β-Si3N4(0001) with 6.0 OH and 6.0 NH per nm², etch step (*N)SiF3 + HF(g) → *NH + SiF4(g) (HF breaking the last Si-N back bond, with a neighbouring group of the surface as the proton's relay; once the site has reacted with 2 HF), 1.50 nm² cell by RPBE//r2SCAN+rVV10 (remark: not checked against measurements; a better way to the gas may need less; the surface is metastable, as it has a lower form) → desorption energy of the gaseous product -0.14 eV
the reaction Ru(PhEt)* + O* → Ru* + cyclo[C(CH2CH3)CH(O)CHCHCHCH]* on Ru(10-11), PhEt: ethylbenzene by rev-vdW-DF2 (remark: the saddle is only one stage's, and another may be higher; DFT didn't follow the whole path) → Ru-C distance in the transition state (breaking bond) 2.40 Å, C-O distance in the transition state (forming bond) 1.49 Å, magnitude of the transition state's imaginary frequency (rigid slab) 29 cm-1, net Bader charge on the adsorbate in the transition state -0.80 e, zero-point correction to the forward barrier -0.08 eV
clean Rh(111) surface, C atom (in C5H7O2; bonded to H and 2 C, and to Rh of the surface) of the adsorbed product of the step Cu(acac)2 → Cu(acac)* + acac*, coverage 1.01 per nm² by PBEsol ΔSCF on r2SCAN+rVV10 geometries (remark: not checked against measurements; the product may have lower forms) → core-level C 1s binding-energy shift (relative to C bonded to 4 H in gaseous CH4, after adding the adsorbate-free surface's work function) -1.58 eV
C (Fd-3m), Mg on C's site next to N on C's site, charge +1, spin 1, about C3v symmetry, nucleus: C with 4 C at 1.52 to 1.55 Å, 2.32 Å from the atom with the most spin, mean of 6 alike by PBEsol on HSE06 geometries → isotropic ¹³C hyperfine coupling a 10.2 MHz, axial ¹³C hyperfine coupling b (A∥ = a + 2b) 2.44 MHz, net spin on the atom (in its Voronoi cell) 0.036 electrons